Simulation summary

r²SCAN run on YHf2Al4 (I4/mmm), (001) biaxial strain, ε = -0.8% (remark: doubtful: the average over energy may be far from the value at the Fermi level itself, and can even change the other way) finished: electronic density of states near the Fermi level (within about 0.2 eV) = 0.691 states/eV per atom
LDA run on Y5SiSe4 (I4/m) finished: volume = 22.6 Å³ per atom
WC run on θ-Al2Cu (I4/mcm) finished: electronic density of states near the Fermi level (within about 0.2 eV) = 0.339 states/eV per atom
r²SCAN run on Rh2Al2Sn (P-3m1) finished: bulk elastic modulus = 158 GPa
HSE06+D3 run on N (Immm), at 3 GPa (remark: doubtful: two programs disagree under rev-vdW-DF2) finished: volume = 15.7 Å³ per atom
rVV10 run on CBrN (R3m) finished: second-order elastic constant C13 = 2.16 GPa, second-order elastic constant C33 = 104.2 GPa, second-order elastic constant C44 = 2.53 GPa, Poisson's ratio (Voigt–Reuss–Hill average) = 0.287
LDA run on Ca2TeF2 (P-3m1) finished: calculated bandgap = 1.38 eV
r²SCAN run on UCoGa5 (P4/mmm), +3% uniaxial deformation along [001] finished: electronic density of states near the Fermi level (within about 0.2 eV) = 0.533 states/eV per atom, elastic strain energy = 8.000 meV per atom, uniaxial tensile stress (negative in compression) = 5.044 GPa
EAM (force field) run on CoPt (P-3m1), (0001) biaxial strain, ε = -0.5% finished: elastic strain energy = 0.739 meV per atom, mean in-plane stress σ_∥ (positive = tensile) = -1.796 GPa
GGA-PBEsol run on CuInSn (P4mm), at 2 GPa finished: lattice parameter a = 3.151 Å, cell parameter along the c axis = 11.89 Å, theoretical density = 8.355 g/cm^3, average distance from each atom to its closest neighbor = 2.860 Å, shortest Cu–neighbor distance in the first coordination shell = 2.779 Å, longest Cu bond length in the first coordination shell = 3.583 Å
GGA-PBEsol run on MnAl6Ge2 (P-62m), on the lattice of MnAl6Sn2 finished: electronic density of states near the Fermi level (within about 0.2 eV) = 0.351 states/eV per atom, spin polarisation of the electronic states near the Fermi level = 6.94 %, maximum spin magnetic moment on a single atom = 0.703 Bohr magnetons, magneto-crystalline anisotropy energy per atom (positive values indicate an easy axis) = 0.003 meV per atom, K_u = 0.027 MJ/m³, M_orb for the most magnetic atomic species = 0.003 Bohr magnetons
GGA-PBEsol run on Mg3WN4 (C2/m), (001) biaxial strain, ε = +0.5% finished: calculated bandgap = 1.75 eV